DFT results

Formula & Symmetry & Case & Method & Remark & Result \\
\hline
anatase TiO2 & I41/amd & interstitial Al, in the lowest form on its migration path & DFT (PBEsol) & not checked against measurements & min eig(P$_{ij}$), elastic dipole tensor, q = +3, E$_{F}$ − E$_{VBM}$ = 0 (positive for expansion) 10.5 eV; middle eigenvalue of the elastic dipole tensor, charge state +3, E$_{F}$ at the valence band maximum (positive for lattice expansion) 14.7 eV; P$_{1}$ in the +3 charge state for E$_{F}$ = E$_{v}$ (elastic dipole principal values ordered P$_{1}$ ≥ P$_{2}$ ≥ P$_{3}$, positive for dilatation of the crystal) 16.2 eV \\
antipolar o-Hf$_{0.5}$Zr$_{0.5}$O$_{2}$ (Pbca) containing 3.12% Y and 3.12% Sc on a cation basis plus compensating V_O on 1.56% of the O sublattice & - & relaxed lattice parameters and positions (zero stress), one Hf$_{15}$Zr$_{15}$YScO$_{63}$ SQS, no configurational averaging & r2SCAN+rVV10 & not checked against measurements & relative energy (polar Pca2_1 phase = 0) -13.2 meV per formula unit \\